Calculated properties

NiAg8 [I4/mmm] by PET-OMat-S (machine-learned potential) -> V/N 17.0 Å³/atom
intermetallic Pd5ZnBi [No. 123], +3% biaxial strain in the (001) plane by PET-MAD-S 1.6 (machine-learned potential) -> V/N 17.4 Å³/atom